Within HSE06, a freestanding sheet of Pt2 S1 Se7 Sn2 (space group Cm) (1 layer) (remark: doubtful: it includes the strain energy of another functional's geometry) is found to have an E_form of -0.5 eV atom⁻¹.

Within PBEsol, Al1 Ga1 P1 Sb1 (space group Cm) is found to have an E_form of -0.2 eV atom⁻¹.

Within r²SCAN, Ge3 Si1 Sn4 (space group I-42m) is found to have an E_form of 0.1 eV atom⁻¹.

Within PET-OMAD-S+D3(BJ) (machine-learned potential), a freestanding sheet of gallium(III) sulfide (space group Cmc2₁) (1 layer) is found to have an E_form of -0.7 eV atom⁻¹.

Within r²SCAN, Ru5CoAl6 (space group Cmmm) is found to have an E_form of -0.7 eV atom⁻¹.

Cd1 Cu1 P4 Si2 (space group I-4) was studied in LDA, where its E_form equals -0.1 eV atom⁻¹.

A freestanding sheet of zirconium monotelluride (space group P4/nmm) (1 layer) was studied in rVV10, where its E_form equals -0.7 eV atom⁻¹.

Within SevenNet-0 (machine-learned potential), Cu1 In2 P1 Se2 (space group I-4m2) is found to have an E_form of -0.4 eV atom⁻¹.

Within PET-OMat-S (machine-learned potential), Mg5SSe4 (space group Immm) is found to have an E_form of -1.3 eV atom⁻¹.

Co2 Ni1 Ti6 W3 (space group Cmmm) was studied in LDA (remark: doubtful: it includes the strain energy of another functional's geometry), where its E_form equals -0.2 eV atom⁻¹.

Ag1 Cr1 Sr1 Te3 (space group P2₁/m) was studied in r²SCAN+rVV10 (remark: doubtful: it includes the strain energy of another functional's geometry), where its E_form equals -0.8 eV atom⁻¹.

Within LDA, Ag3 Co5 (space group P3m1) (remark: doubtful: it includes the strain energy of another functional's geometry) is found to have an E_form of 0.4 eV atom⁻¹.

Cd5 Se2 Te3 (space group Imm2) was studied in HSE06, where its E_form equals -0.7 eV atom⁻¹.

Ir2 La4 Rh1 (space group C2/m) was studied in PBEsol, where its E_form equals -0.6 eV atom⁻¹.

Pb6 S2 Se1 Te3 (space group Pmmm) was studied in PBEsol, where its E_form equals -0.4 eV atom⁻¹.

Within r²SCAN+D3(BJ), S7 Se1 Ta4 (space group R3m) is found to have an E_form of -1.2 eV atom⁻¹.

Hf2 Si8 Ti1 Zr1 (space group C222) was studied in SCAN, where its E_form equals -0.5 eV atom⁻¹.

Within PBEsol, LaPSe (space group Pnma) is found to have an E_form of -1.6 eV atom⁻¹.

Ba2 Ga1 Mg2 (space group C2/c) was studied in r²SCAN, where its E_form equals -0.2 eV atom⁻¹.

Within rMS-RPBEl, Lu4PdAuCu2 (space group Pm) (remark: doubtful: it includes the strain energy of another functional's geometry) is found to have an E_form of -0.6 eV atom⁻¹.

O4 S1 Te3 Zr4 (space group Cm) was studied in SevenNet-0 (machine-learned potential) (remark: doubtful: it includes the strain energy of another functional's geometry), where its E_form equals -2.0 eV atom⁻¹.

phi-Mn₃Al₁₀ was studied in LDA (remark: doubtful: it includes the strain energy of another functional's geometry), where its E_form equals -0.3 eV atom⁻¹.

Within r²SCAN+D3(BJ), VTeSe4 (space group P-1) is found to have an E_form of -0.3 eV atom⁻¹.

Within PET-OMAD-S+D3(BJ) (machine-learned potential), Bi1 Br6 Cs1 Sr1 (space group P312) (remark: doubtful: it relaxed to a cell whose proportions differ from the given one's by over 8%) is found to have an E_form of -1.7 eV atom⁻¹.